Relaxed structures from a DFT study of these cases:
- B on Si's site with added H near the interface of HfO2/SiO2 on Si0.75Ge0.25(001) strained to Si
- B on Si's site near the interface of HfO2/SiO2 on Si0.75Ge0.25(001) strained to Si

They can include metastable forms and reference structures, such as a clean host or a free molecule. Learned potentials proposed many of the starting structures, and made any amorphous part.

A periodic cell (BGe22H5Hf33O130Si99, charge -1, net moment 1 μB), relaxed in r2SCAN:
290
Lattice="10.8885 0 0 0 10.8885 0 1.0626 -0.3853 38.1647" pbc="T T T"
O 2.849 2.73 0.074
O 8.32 8.096 0.128
Si 4.051 3.831 0.245
Si 9.479 9.238 0.226
Si 1.599 1.717 0.341
Si 2.003 7.027 0.313
Si 4.08 9.352 0.306
Si 7.209 6.949 0.424
Si 7.504 1.768 0.508
Si 9.145 3.53 0.511
Si 0.248 8.102 1.518
Ge 2.829 0.02 1.556
Si 5.678 2.736 1.623
Si 8.514 0.014 1.654
Ge 8.304 5.351 1.749
Si 3.07 5.471 1.656
Ge 5.594 8.143 1.657
Ge 0.074 2.714 1.784
Si 4.3 1.333 2.954
Ge 1.565 4.17 3.021
Si 9.815 6.745 2.978
Si 1.527 9.481 2.988
Ge 7.028 9.573 2.999
Si 4.343 6.762 3.133
Si 9.775 1.247 3.193
Si 6.92 4.046 3.151
Si 5.614 0.001 4.39
Ge 2.94 2.687 4.375
Si 8.354 2.668 4.436
Ge 8.411 8.108 4.368
Si 2.918 8.157 4.384
Si 5.657 5.424 4.527
Si 0.204 5.465 4.451
Si 0.267 10.796 4.482
Si 1.597 1.314 5.821
Si 6.982 1.323 5.766
Si 9.741 4.047 5.796
Si 4.268 4.057 5.801
Si 1.571 6.809 5.771
Si 7.051 6.77 5.843
Si 4.291 9.504 5.786
Si 9.755 9.468 5.789
Ge 8.362 -0.05 7.137
Si 2.974 -0.006 7.182
Si 0.218 2.681 7.164
Ge 5.617 2.667 7.157
Ge 2.912 5.433 7.167
Si 8.428 5.424 7.189
Si 5.657 8.13 7.164
Ge 11.076 8.099 7.187
Si 9.751 1.309 8.524
Si 7.018 9.462 8.547
Si 4.306 1.317 8.604
Si 1.554 4.053 8.555
Ge 7.005 4.072 8.551
Si 9.751 6.741 8.627
Si 4.317 6.765 8.558
Ge 1.58 9.513 8.564
Si 5.696 -0.067 9.91
Si 11.04 -0.052 9.916
Ge 8.373 2.635 9.936
Si 2.961 2.748 9.908
Si 5.631 5.419 9.948
Si 8.369 8.126 9.945
Si 11.136 5.397 9.973
Ge 2.964 8.109 9.981
Si 1.561 1.344 11.13
Si 7.028 1.226 11.345
Si 9.718 4.056 11.267
Si 6.975 6.786 11.291
Si 4.383 9.493 11.303
Si 4.324 4.066 11.376
Si 1.603 6.736 11.404
Si 9.71 9.475 11.36
Ge 2.958 0.046 12.504
Ge 11.07 2.615 12.537
Si 5.675 2.592 12.668
Ge 8.339 5.417 12.652
Si 11.076 8.105 12.717
Si 8.358 -0.09 12.797
Si 3.06 5.493 12.807
Ge 5.678 8.127 12.78
Ge 1.562 4.034 13.889
Si 1.637 9.543 13.88
Si 7.078 3.897 14.001
Si 4.29 1.289 14.058
Si 9.802 1.253 14.058
Si 9.676 6.773 14.105
Si 4.329 6.891 14.341
Ge 7.023 9.488 14.349
H 6.099 4.608 14.87
Si 2.652 2.47 15.223
Si 10.898 5.156 15.23
Si 0.569 0.142 15.293
Si 8.741 2.874 15.317
Si 3.242 8.753 15.369
Si 5.043 10.395 15.4
Si 8.145 7.76 15.637
O 1.605 1.327 15.757
O 9.818 4.029 15.816
B 5.608 6.306 15.863
O 6.901 6.734 15.982
H 0.779 5.779 16.329
O 3.088 3.279 16.57
O 8.15 2.162 16.672
O 11.165 10.241 16.71
H 5.302 -0.047 16.802
O 5.027 5.684 16.932
O 2.46 8.657 16.856
O 8.84 8.024 17.117
Si 1.251 9.372 17.69
O 6.488 3.707 17.897
Si 7.815 2.788 18.125
Si 2.613 3.39 18.108
O 1.078 3.973 18.23
Si 5.312 4.771 18.234
O 10.04 5.909 18.16
Si 9.758 7.492 18.351
O 11.177 8.268 18.387
O 9.209 3.483 18.638
O 3.847 4.258 18.748
O 2.703 1.929 18.777
Si 10.505 4.484 18.793
O 1.921 10.29 18.851
O 7.318 1.655 19.157
O 5.949 5.614 19.464
Si 2.056 0.781 19.693
O 8.971 7.73 19.785
O 0.564 1.325 20.067
O 6.637 10.146 20.133
Si 7.484 0.638 20.396
O 10.72 4.726 20.37
O 9.09 0.357 20.523
O 2.911 0.581 21.048
Si 6.374 5.219 20.974
Si 10.355 1.079 21.2
O 7.819 4.566 21.248
Si 9.181 8.01 21.371
Hf 5.99 8.847 21.453
O 5.273 4.183 21.599
O 6.366 6.692 21.68
O 10.358 8.973 21.706
O 7.065 1.253 21.822
O 3.242 5.78 21.822
Hf 9.71 4.495 21.982
O 4.144 8.256 22.044
O 10.006 2.452 22.066
O 9.313 6.611 22.246
O 7.844 8.605 22.196
O 2.843 3.163 22.329
O 1.541 7.723 22.296
Si 3.877 4.389 22.355
O 10.966 0.294 22.487
Si 3.004 7.21 22.525
O 5.387 10.299 22.733
Hf 3.141 1.053 22.954
O 11.28 4.839 23.303
Hf 0.671 9.255 23.265
O 2.559 9.976 23.444
Hf 7.563 6.659 23.492
Hf 6.572 0.87 23.705
O 4.899 1.982 23.747
O 1.562 1.826 23.872
O 3.824 4.623 24.012
O 6.454 5.03 23.98
Hf 10.411 1.554 24.114
O 8.843 4.885 24.112
O 8.391 2.002 24.173
O 3.33 7.229 24.2
O 5.866 7.634 24.214
Hf 1.829 3.84 24.329
Hf 4.423 9.213 24.282
O 11.446 7.847 24.803
Hf 10.412 6.052 24.889
O 8.712 7.473 24.948
O 10.623 10.616 24.891
Hf 5.025 5.942 25.148
O 6.2 10.161 25.055
O 3.699 0.351 25.208
Hf 7.484 3.627 25.173
O 10.984 3.088 25.413
O 1.363 5.498 25.621
O 6.566 1.687 25.713
Hf 4.523 2.21 25.876
O 2.694 3.025 26.055
O 5.569 4.029 26.093
Hf 2.137 7.332 26.164
O 3.7 8.783 26.185
O 6.687 6.281 26.486
O 3.74 6.04 26.666
O 8.585 9.783 26.685
O 9.777 6.01 26.767
Hf 6.789 -0.237 26.922
Hf 8.281 7.6 26.945
Hf 10.505 10.431 26.944
O 1.442 0.786 27.008
O 1.261 9.127 27.025
O 7.981 3.767 27.066
Hf 3.008 10.484 27.061
O 9.911 1.464 27.19
Hf 0.922 2.724 27.311
O 4.688 0.89 27.509
O 6.487 8.815 27.72
Hf 6.494 4.921 28.053
O 1.924 6.911 28.227
O 9.953 7.954 28.185
O 7.257 1.139 28.353
O 10.375 3.922 28.358
Hf 8.862 2.502 28.536
O 2.226 3.798 28.474
O 4.886 3.68 28.62
Hf 3.36 5.48 28.65
O 8.007 6.176 28.71
Hf 9.94 5.862 28.909
O 5.206 6.394 29.004
O 2.753 9.726 29.025
O 10.607 10.342 29.031
Hf 0.815 8.517 29.137
Hf 5.584 1.886 29.358
O 0.91 1.874 29.506
Hf 5.752 8.329 29.55
O 7.285 3.475 29.562
O 5.399 10.484 29.816
O 3.715 1.507 30.046
O 11.054 6.938 30.272
O 9.265 1.883 30.429
Hf 2.347 2.973 30.354
O 2.888 5.116 30.536
O 7.366 8.195 30.531
Hf 10.887 0.493 30.742
Hf 3.596 10.362 30.677
O 9.525 4.663 30.899
O 4.389 8.469 31.047
O 0.899 9.36 31.047
O 5.839 2.503 31.395
Hf 7.916 3.241 31.555
O 1.935 0.852 31.755
O 1.044 3.684 31.81
Si 10.563 4.496 32.118
Si 7.697 8.399 32.099
O 3.494 3.38 32.223
O 7.06 4.926 32.23
Hf 11.15 7.867 32.308
O 9.867 0.092 32.431
O 2.378 7.209 32.42
O 9.158 7.839 32.361
O 7.449 9.949 32.461
Hf 2.5 5.179 32.618
Si 4.821 2.597 32.673
O 7.792 1.7 32.782
O 11.221 5.809 32.78
O 6.488 7.587 32.919
O 3.196 9.831 32.856
O 4.247 1.11 33.029
Si 8.395 0.241 33.078
Si 2.734 0.47 33.145
O 4.712 5.939 33.094
Hf 4.037 7.946 33.126
O 9.745 3.575 33.215
Si 6.361 5.932 33.25
O 5.427 3.307 34.009
O 11.177 8.709 34.1
O 1.909 0.77 34.462
O 2.433 5.175 34.576
O 8.251 0.048 34.698
O 7.17 5.826 34.661
Si 9.967 3.416 34.882
O 3.402 7.586 34.977
O 11.497 2.87 35.211
O 8.776 2.483 35.411
O 9.623 4.895 35.418
O 9.244 7.448 35.398
O 3.476 2.524 35.477
Si 5.104 2.778 35.541
Si 10.743 8.116 35.533
Si 1.944 1.944 35.595
Si 8.473 6.04 35.627
Si 2.428 6.42 35.609
Si 7.795 1.216 35.721
O 6.183 1.542 35.657
O 11.806 6.945 35.869
O 5.441 3.762 36.795
O 10.811 9.177 36.788
O 1.854 1.245 37.049
O 2.834 5.839 37.071
O 7.86 5.954 37.124
O 8.12 0.743 37.217
H 5.8 9.535 37.263
H 10.697 3.575 37.35
O 4.03 7.869 37.982

A periodic cell (BGe22H5Hf33O130Si99), relaxed in r2SCAN:
290
Lattice="10.8885 0 0 0 10.8885 0 1.0626 -0.3853 38.1647" pbc="T T T"
O 2.835 2.757 0.081
O 8.304 8.128 0.132
Si 4.041 3.854 0.234
Si 9.469 9.263 0.213
Si 1.586 1.742 0.333
Si 1.99 7.051 0.303
Si 4.061 9.383 0.298
Si 7.197 6.974 0.411
Si 7.493 1.795 0.498
Si 9.132 3.564 0.499
Si 0.235 8.129 1.514
Ge 2.815 0.05 1.557
Si 8.503 0.042 1.648
Si 5.667 2.764 1.623
Si 3.06 5.497 1.65
Ge 5.579 8.17 1.644
Ge 8.292 5.382 1.747
Ge 0.058 2.744 1.774
Si 4.282 1.367 2.955
Ge 1.547 4.201 3.01
Si 9.797 6.781 2.978
Si 1.509 9.514 2.987
Ge 7.01 9.603 2.986
Si 4.326 6.796 3.126
Si 9.757 1.285 3.188
Si 6.905 4.083 3.151
Si 5.601 0.031 4.39
Ge 2.92 2.727 4.376
Si 8.336 2.704 4.444
Ge 8.39 8.149 4.368
Si 2.902 8.19 4.387
Si 0.191 5.496 4.45
Si 5.64 5.463 4.535
Si 0.246 10.835 4.488
Si 1.577 1.359 5.827
Si 6.964 1.358 5.771
Si 4.245 4.094 5.806
Si 9.723 4.086 5.8
Si 1.555 6.842 5.773
Si 4.274 9.539 5.789
Si 9.728 9.509 5.794
Si 7.03 6.821 5.851
Si 2.955 0.032 7.19
Ge 8.341 -0.009 7.157
Ge 5.599 2.704 7.166
Si 11.085 2.724 7.186
Ge 2.891 5.47 7.184
Si 8.401 5.46 7.199
Ge 11.057 8.136 7.189
Si 5.642 8.187 7.195
Si 9.72 1.357 8.549
Si 4.284 1.358 8.615
Si 1.53 4.097 8.58
Ge 6.983 4.106 8.565
Si 4.297 6.808 8.572
Si 9.72 6.788 8.629
Si 6.995 9.531 8.593
Ge 1.554 9.554 8.564
Si 11.02 -0.013 9.934
Si 2.939 2.783 9.928
Si 5.679 0.021 9.977
Ge 8.337 2.678 9.975
Si 11.091 5.442 9.993
Si 5.615 5.456 9.969
Ge 2.937 8.161 9.986
Si 8.349 8.172 9.967
Si 1.542 1.378 11.152
Si 9.677 4.099 11.302
Si 6.973 6.816 11.309
Si 4.355 9.538 11.317
Si 4.296 4.101 11.392
Si 1.557 6.798 11.393
Si 9.679 9.529 11.383
Si 6.985 1.34 11.454
Ge 2.94 0.084 12.534
Ge 11.035 2.642 12.551
Ge 8.292 5.435 12.716
Si 11.061 8.17 12.737
Si 8.319 -0.053 12.842
Si 5.663 2.759 12.824
Si 3.012 5.543 12.764
Ge 5.656 8.156 12.776
Ge 1.535 4.078 13.875
Si 1.642 9.573 13.92
Si 4.276 1.318 14.093
Si 9.742 1.326 14.085
Si 9.674 6.819 14.106
Si 6.886 4.211 14.267
Si 4.368 6.808 14.297
Ge 6.994 9.478 14.386
Si 2.615 2.503 15.207
Si 10.887 5.201 15.241
Si 0.539 0.193 15.324
Si 8.658 2.994 15.321
B 5.917 5.797 15.371
Si 3.265 8.701 15.381
Si 5.02 10.396 15.428
Si 8.104 7.703 15.654
O 1.554 1.402 15.794
O 9.804 4.084 15.828
O 6.899 6.626 15.938
H 0.778 5.812 16.342
H 4.233 4.816 16.413
O 3.073 3.37 16.546
O 8.19 2.167 16.668
O 5.053 5.259 16.729
O 11.17 10.258 16.727
H 5.268 -0.055 16.834
O 2.442 8.615 16.849
O 8.775 7.961 17.144
Si 1.238 9.341 17.682
O 6.565 3.604 18.033
Si 2.604 3.35 18.109
Si 7.91 2.694 18.162
O 10.022 5.87 18.185
O 1.103 3.968 18.255
Si 5.365 4.625 18.272
Si 9.73 7.457 18.359
O 11.146 8.238 18.353
O 2.702 1.86 18.69
O 9.284 3.405 18.681
O 3.874 4.181 18.751
Si 10.527 4.466 18.827
O 1.92 10.232 18.858
O 7.416 1.52 19.132
O 5.94 5.627 19.394
Si 2.068 0.739 19.666
O 8.972 7.712 19.801
O 0.587 1.309 20.045
O 6.673 10.075 20.136
Si 7.539 0.549 20.406
O 10.756 4.724 20.396
O 9.142 0.275 20.553
Si 6.391 5.222 20.921
O 2.945 0.573 21.009
Si 10.395 1.048 21.194
O 7.832 4.554 21.172
Si 9.184 7.99 21.386
O 5.281 4.188 21.538
Hf 5.994 8.817 21.471
O 6.383 6.681 21.639
O 10.354 8.956 21.734
O 7.099 1.198 21.811
O 3.243 5.766 21.8
O 10.018 2.422 22.046
Hf 9.706 4.468 21.981
O 4.142 8.237 22.023
O 9.314 6.582 22.244
O 7.85 8.579 22.221
O 2.869 3.141 22.291
Si 3.892 4.376 22.321
O 1.543 7.704 22.294
O 11.037 0.284 22.475
Si 3.007 7.193 22.513
O 5.372 10.294 22.73
Hf 3.158 1.036 22.922
O 11.284 4.81 23.293
Hf 0.686 9.239 23.27
O 2.578 9.963 23.432
Hf 7.572 6.648 23.491
Hf 6.579 0.847 23.696
O 4.905 1.962 23.734
O 1.594 1.819 23.861
O 3.839 4.608 23.979
O 6.463 5.013 23.955
Hf 10.435 1.543 24.1
O 8.851 4.864 24.098
O 8.408 1.987 24.161
O 3.338 7.213 24.189
O 5.868 7.62 24.183
Hf 1.847 3.83 24.314
Hf 4.425 9.201 24.28
O 11.455 7.83 24.805
Hf 10.423 6.033 24.88
O 8.723 7.453 24.941
O 10.634 10.607 24.879
O 6.22 10.143 25.042
Hf 5.031 5.922 25.128
O 3.717 0.331 25.207
Hf 7.495 3.609 25.161
O 11.003 3.068 25.402
O 1.375 5.479 25.608
O 6.578 1.668 25.7
Hf 4.538 2.192 25.875
O 2.715 3.012 26.038
O 5.579 4.01 26.067
Hf 2.148 7.315 26.158
O 3.708 8.769 26.18
O 6.696 6.266 26.465
O 3.752 6.02 26.651
O 8.601 9.767 26.674
O 9.789 5.993 26.756
Hf 6.815 -0.251 26.911
Hf 8.294 7.582 26.938
Hf 10.52 10.422 26.938
O 1.456 0.774 26.996
O 1.274 9.116 27.018
O 7.989 3.753 27.053
Hf 3.016 10.468 27.061
O 9.924 1.453 27.183
Hf 0.935 2.713 27.304
O 4.688 0.88 27.503
O 6.493 8.809 27.709
Hf 6.504 4.911 28.038
O 1.937 6.898 28.217
O 9.965 7.937 28.176
O 7.264 1.128 28.342
O 10.386 3.911 28.349
Hf 8.873 2.492 28.53
O 2.24 3.782 28.464
O 4.903 3.658 28.593
Hf 3.371 5.466 28.641
O 8.016 6.167 28.694
Hf 9.95 5.849 28.905
O 5.217 6.382 28.992
O 2.764 9.716 29.02
O 10.616 10.33 29.02
Hf 0.825 8.506 29.131
Hf 5.595 1.875 29.357
O 0.918 1.862 29.496
Hf 5.759 8.321 29.542
O 7.294 3.466 29.553
O 5.407 10.478 29.81
O 3.724 1.502 30.044
O 11.065 6.928 30.265
O 9.272 1.875 30.421
Hf 2.35 2.963 30.35
O 2.9 5.104 30.526
O 7.374 8.192 30.521
Hf 10.893 0.484 30.735
Hf 3.604 10.357 30.673
O 9.531 4.66 30.886
O 4.397 8.463 31.04
O 0.905 9.354 31.038
O 5.843 2.501 31.389
Hf 7.922 3.238 31.548
O 1.94 0.849 31.749
O 1.048 3.682 31.801
Si 10.568 4.496 32.107
Si 7.703 8.395 32.091
O 3.495 3.373 32.22
O 7.065 4.922 32.224
Hf 11.156 7.863 32.301
O 9.873 0.088 32.425
O 2.385 7.205 32.411
O 9.164 7.833 32.353
O 7.456 9.944 32.459
Hf 2.506 5.176 32.611
Si 4.824 2.594 32.666
O 7.798 1.697 32.775
O 11.226 5.806 32.773
O 3.201 9.829 32.849
O 6.491 7.583 32.908
O 4.253 1.107 33.027
Si 8.4 0.238 33.072
Si 2.739 0.468 33.14
O 4.714 5.935 33.088
Hf 4.043 7.943 33.117
O 9.746 3.578 33.204
Si 6.364 5.929 33.241
O 5.429 3.31 34.002
O 11.182 8.712 34.091
O 1.914 0.772 34.456
O 2.432 5.179 34.571
O 8.253 0.053 34.695
O 7.171 5.827 34.655
Si 9.966 3.423 34.87
O 3.405 7.59 34.97
O 11.494 2.874 35.204
O 8.774 2.493 35.404
O 9.624 4.902 35.409
O 9.245 7.456 35.394
O 3.475 2.53 35.476
Si 5.102 2.784 35.532
Si 10.744 8.124 35.524
Si 1.943 1.951 35.584
Si 8.475 6.047 35.615
Si 2.428 6.428 35.599
Si 7.794 1.225 35.71
O 6.181 1.55 35.656
O 11.807 6.957 35.871
O 5.436 3.772 36.788
O 10.806 9.191 36.777
O 1.846 1.259 37.044
O 2.833 5.854 37.068
O 7.862 5.966 37.116
O 8.115 0.762 37.214
H 10.687 3.612 37.342
H 5.778 9.572 37.257
O 4.009 7.901 37.98

A periodic cell (BGe22H5Hf33O130Si99), relaxed in r2SCAN:
290
Lattice="10.8885 0 0 0 10.8885 0 1.0626 -0.3853 38.1647" pbc="T T T"
O 2.829 2.755 0.086
O 8.296 8.126 0.136
Si 4.036 3.85 0.238
Si 9.463 9.259 0.217
Si 1.579 1.739 0.337
Si 1.984 7.048 0.307
Si 4.053 9.38 0.306
Si 7.191 6.971 0.414
Si 7.487 1.791 0.502
Si 9.124 3.561 0.505
Si 0.227 8.124 1.52
Ge 2.806 0.047 1.564
Si 5.659 2.759 1.628
Ge 5.572 8.165 1.65
Si 8.496 0.038 1.653
Si 3.053 5.493 1.654
Ge 0.051 2.74 1.779
Ge 8.282 5.379 1.753
Si 4.274 1.364 2.962
Ge 1.539 4.197 3.016
Si 9.787 6.777 2.985
Si 1.5 9.51 2.994
Ge 7.001 9.599 2.992
Si 4.317 6.792 3.132
Si 9.748 1.281 3.194
Si 6.896 4.079 3.157
Si 5.592 0.027 4.397
Ge 2.911 2.724 4.383
Ge 8.38 8.144 4.376
Si 2.892 8.186 4.394
Si 8.326 2.7 4.451
Si 0.181 5.492 4.457
Si 5.629 5.458 4.543
Si 0.236 10.831 4.497
Si 1.567 1.356 5.835
Si 6.954 1.354 5.779
Si 4.235 4.09 5.816
Si 9.713 4.083 5.809
Si 1.544 6.839 5.78
Si 4.264 9.535 5.797
Si 9.717 9.505 5.802
Si 7.019 6.816 5.86
Si 2.945 0.029 7.2
Ge 8.329 -0.014 7.166
Ge 5.589 2.699 7.176
Si 11.075 2.721 7.195
Ge 2.879 5.466 7.192
Si 8.39 5.456 7.209
Ge 11.044 8.131 7.198
Si 5.63 8.182 7.204
Si 4.274 1.352 8.628
Si 9.709 1.353 8.556
Si 1.517 4.097 8.591
Ge 6.972 4.101 8.575
Si 4.283 6.805 8.582
Si 9.706 6.786 8.641
Si 6.983 9.525 8.602
Ge 1.541 9.551 8.572
Si 11.004 -0.019 9.943
Si 2.929 2.783 9.937
Si 5.668 0.011 9.991
Ge 8.328 2.671 9.984
Si 11.077 5.442 10.009
Si 5.604 5.454 9.977
Ge 2.921 8.158 9.996
Si 8.334 8.167 9.981
Si 1.529 1.376 11.154
Si 9.658 4.099 11.314
Si 6.956 6.812 11.324
Si 4.348 9.521 11.332
Si 4.286 4.101 11.401
Si 1.539 6.804 11.41
Si 9.665 9.525 11.399
Si 6.981 1.326 11.465
Ge 2.923 0.074 12.531
Ge 11.016 2.633 12.556
Ge 8.265 5.424 12.732
Si 5.672 2.762 12.822
Si 3.011 5.558 12.771
Ge 5.628 8.131 12.805
Si 11.039 8.174 12.765
Si 8.309 -0.066 12.87
Ge 1.51 4.103 13.859
Si 1.626 9.588 13.942
Si 4.294 1.299 14.07
Si 9.731 1.329 14.107
Si 9.634 6.816 14.124
Si 6.855 4.215 14.29
Si 4.353 6.782 14.345
Ge 6.974 9.452 14.407
Si 2.611 2.492 15.114
Si 10.863 5.205 15.248
Si 0.546 0.229 15.349
Si 8.634 3.001 15.325
Si 3.246 8.692 15.388
Si 5.002 10.386 15.438
B 5.814 5.722 15.518
Si 8.044 7.656 15.69
O 1.571 1.453 15.822
O 9.792 4.082 15.835
O 6.851 6.588 16.013
H 0.771 5.806 16.342
H 3.865 4.13 16.407
O 3.13 3.405 16.536
O 8.166 2.182 16.675
O 5.038 5.145 16.688
H 5.239 -0.042 16.839
O 11.182 10.304 16.757
O 2.423 8.615 16.857
O 8.757 7.95 17.157
Si 1.233 9.351 17.694
O 6.584 3.617 18.122
Si 7.915 2.699 18.178
Si 2.62 3.377 18.174
O 1.122 3.982 18.241
Si 5.385 4.678 18.213
O 10.033 5.874 18.193
Si 9.721 7.459 18.366
O 11.128 8.257 18.356
O 2.706 1.859 18.652
O 9.312 3.391 18.678
O 3.896 4.191 18.755
Si 10.533 4.468 18.83
O 1.931 10.231 18.87
O 7.447 1.498 19.127
O 5.924 5.673 19.375
Si 2.083 0.744 19.661
O 8.972 7.709 19.813
O 0.61 1.33 20.042
O 6.697 10.063 20.133
Si 7.565 0.535 20.404
O 10.78 4.715 20.396
O 9.171 0.265 20.549
Si 6.394 5.236 20.886
O 2.975 0.595 20.991
O 7.842 4.571 21.14
Si 10.414 1.052 21.188
Si 9.189 7.991 21.396
O 5.293 4.201 21.523
Hf 6.005 8.811 21.465
O 6.393 6.683 21.635
O 10.357 8.96 21.744
O 7.127 1.183 21.809
O 3.246 5.768 21.795
O 10.024 2.422 22.04
Hf 9.705 4.468 21.972
O 4.151 8.237 22.024
O 9.326 6.582 22.249
O 7.855 8.578 22.231
O 2.884 3.144 22.277
Si 3.906 4.38 22.311
O 1.551 7.709 22.288
O 11.067 0.291 22.465
Si 3.014 7.194 22.51
O 5.383 10.292 22.725
Hf 3.17 1.042 22.915
O 11.288 4.806 23.285
Hf 0.697 9.243 23.268
O 2.591 9.969 23.421
Hf 7.573 6.641 23.486
Hf 6.591 0.843 23.692
O 4.916 1.96 23.727
O 1.608 1.827 23.855
O 3.85 4.607 23.971
O 6.468 5.007 23.957
Hf 10.447 1.548 24.092
O 8.857 4.857 24.09
O 8.419 1.984 24.161
O 3.342 7.212 24.186
O 5.873 7.615 24.183
Hf 1.857 3.836 24.307
Hf 4.434 9.201 24.273
O 11.46 7.832 24.8
Hf 10.427 6.034 24.871
O 8.725 7.448 24.937
O 10.645 10.612 24.872
O 6.227 10.14 25.039
Hf 5.036 5.919 25.128
O 3.724 0.331 25.204
Hf 7.502 3.605 25.16
O 11.012 3.067 25.397
O 1.38 5.481 25.599
O 6.585 1.666 25.695
Hf 4.543 2.191 25.87
O 2.723 3.016 26.033
O 5.585 4.007 26.068
Hf 2.152 7.315 26.154
O 3.713 8.769 26.174
O 6.699 6.266 26.465
O 3.755 6.019 26.649
O 9.796 5.993 26.75
O 8.61 9.766 26.669
Hf 6.824 -0.251 26.908
Hf 8.3 7.58 26.934
Hf 10.527 10.424 26.933
O 1.464 0.776 26.993
O 1.279 9.117 27.015
O 7.995 3.752 27.052
Hf 3.023 10.468 27.058
O 9.931 1.454 27.182
Hf 0.941 2.714 27.299
O 4.693 0.883 27.501
O 6.5 8.811 27.708
Hf 6.509 4.91 28.038
O 1.94 6.897 28.214
O 9.97 7.935 28.173
O 7.269 1.128 28.339
O 10.393 3.911 28.346
Hf 8.879 2.492 28.529
O 2.246 3.781 28.462
O 4.908 3.661 28.596
Hf 3.376 5.467 28.64
O 8.024 6.165 28.691
Hf 9.957 5.849 28.901
O 5.222 6.383 28.99
O 2.77 9.715 29.017
O 10.621 10.329 29.016
Hf 0.83 8.506 29.128
Hf 5.599 1.875 29.356
O 0.922 1.862 29.495
Hf 5.763 8.322 29.541
O 7.299 3.464 29.552
O 5.41 10.479 29.809
O 3.728 1.502 30.043
Hf 2.354 2.963 30.349
O 11.069 6.929 30.263
O 9.276 1.873 30.42
O 2.9 5.106 30.524
O 7.376 8.191 30.521
Hf 10.897 0.483 30.733
Hf 3.607 10.357 30.672
O 9.536 4.659 30.885
O 4.401 8.465 31.04
O 0.909 9.354 31.036
O 5.848 2.5 31.39
Hf 7.926 3.237 31.547
O 1.943 0.849 31.748
O 1.052 3.681 31.801
Si 10.572 4.496 32.107
Si 7.706 8.394 32.09
O 3.499 3.375 32.217
O 7.068 4.921 32.224
Hf 11.159 7.863 32.3
O 9.878 0.086 32.424
O 2.388 7.206 32.411
O 9.167 7.832 32.352
O 7.46 9.943 32.459
Hf 2.51 5.177 32.611
Si 4.828 2.595 32.667
O 7.803 1.696 32.774
O 11.23 5.807 32.772
O 3.204 9.83 32.849
O 6.495 7.582 32.908
O 4.255 1.109 33.028
Si 8.405 0.237 33.072
Si 2.741 0.469 33.14
O 4.716 5.936 33.086
Hf 4.046 7.944 33.118
O 9.749 3.579 33.205
Si 6.367 5.928 33.241
O 5.429 3.31 34.004
O 11.181 8.711 34.092
O 1.914 0.773 34.456
O 2.434 5.179 34.571
O 8.257 0.053 34.695
O 7.172 5.826 34.656
Si 9.967 3.422 34.871
O 3.407 7.589 34.971
O 11.495 2.874 35.207
O 8.775 2.492 35.404
O 9.625 4.901 35.412
O 9.245 7.454 35.397
O 3.476 2.527 35.478
Si 5.103 2.782 35.533
Si 10.744 8.122 35.525
Si 1.943 1.949 35.585
Si 8.474 6.045 35.618
Si 2.429 6.427 35.6
Si 7.795 1.224 35.71
O 6.183 1.549 35.655
O 11.808 6.956 35.87
O 5.434 3.767 36.793
O 10.803 9.186 36.782
O 1.844 1.257 37.045
O 2.832 5.852 37.069
O 7.86 5.964 37.118
O 8.114 0.762 37.215
H 10.679 3.609 37.347
H 5.77 9.572 37.266
O 4 7.9 37.986
